Calculated properties

Crystal, Space group, Method, Result
NaMoO2, P6_3mc, r2SCAN+U, largest atomic magnetic moment 1.75 μB; spontaneous magnetization 0.00 T; energy of the lowest non-ferromagnetic order relative to the ferromagnetic state -159 meV per magnetic atom
TiTaNb4Sn2, P-4m2, r²SCAN, largest atomic magnetic moment 0.42 μB; spontaneous magnetization 0.00 T; modulus of the electron spin polarization P(E_F) 0.00 %; energy of the lowest non-ferromagnetic order relative to the ferromagnetic state -8 meV per magnetic atom
Mg3VS4, P6_3/mmc, r2SCAN+rVV10, largest atomic magnetic moment 2.35 μB; spontaneous magnetization 0.00 T; energy of the lowest non-ferromagnetic order relative to the ferromagnetic state -186 meV per magnetic atom
K3Tc4O12, P4/mmm, r2SCAN+rVV10, largest atomic magnetic moment 0.53 μB; spontaneous magnetization 0.01 T; modulus of the electron spin polarization P(E_F) 1 %; energy of the lowest non-ferromagnetic order relative to the ferromagnetic state -12 meV per magnetic atom